{"formula": "Ag2ZnSiSe4", "sg": "I-4", "xc": "r²SCAN shifted to the HSE06 gap", "long-wavelength index of refraction": 2.58, "high-frequency dielectric constant": 6.66, "refractive index n (λ = 589 nm)": 2.88, "long-wavelength refractive-index anisotropy": 0.056, "optical birefringence at 589 nm": 0.035, "energy at which direct absorption first reaches 1 per micrometre [eV]": 2.12}
{"formula": "rhombohedral NaMg2NpO6", "sg": "R3", "xc": "r²SCAN shifted to the HSE06 gap", "long-wavelength index of refraction": 2.02, "high-frequency dielectric constant": 4.06, "refractive index n (λ = 589 nm)": 2.09, "long-wavelength refractive-index anisotropy": 0.030, "optical birefringence at 589 nm": 0.037, "Abbe no.": 17}